Calculated properties

K2AgAuC4 (space group Pmmm); SevenNet-0 (machine-learned potential); ΔH_mix relative to KAgC2 (P42/mmc) and KAuC2 (P42/mmc): -0.327 meV atom⁻¹